{"formula": "methyl-functionalized amorphous SiO2 (model of SiOCH) with 2.8 Si-CH3/nm² and 1.4 OH/nm²", "case": "reaction O-H* + Ru(C6H6)(chd) → O-Ru(C6H6)(chd·H)* (Ru(C6H6)(chd) = (benzene)(1,3-cyclohexadiene)ruthenium) at a full inhibitor layer of (dimethylamino)trimethylsilane (bound by SiMe3(NMe2) + H* → SiC3H9* + C2H7N; 0.7 per nm²), lateral cell area 1.45 nm², under 10 Pa of gas", "xc": "transition-state theory on rev-vdW-DF2//r2SCAN+rVV10", "remark": "not checked against measurements; one patch of a glass that a learned potential made; the slab may have a lower form; with estimated vibrations", "Arrhenius activation energy at 250 °C, relative to the adsorbed state [eV]": 1.67, "log10[k(250 °C)/s⁻¹] for the adsorbed precursor state reacting": -4.6, "log10 of the reverse rate constant in s⁻¹ at 250 °C": 3.3, "log10 of the forward turnover frequency in s⁻¹ at 250 °C, neglecting the reverse reaction": -13.9}